Computed values

We ran r²SCAN+rVV10 on the ligand transfer F* + SiCl4 → Cl* + SiFCl3, which hands Cl to a top Hf atom (originally bonded to 5 F and 3 O; already with 1 Cl in place of as many F) on fluorinated monoclinic HfO2(-111) surface at a F coverage of 18.3 nm⁻² (cell area 1.31 nm²) (remark: the starting surface has a lower form; the surface is metastable, as it has a lower form) and found that its equilibrium length of the newly formed Cl-Hf bond in the optimized product structure is 2.37 Å.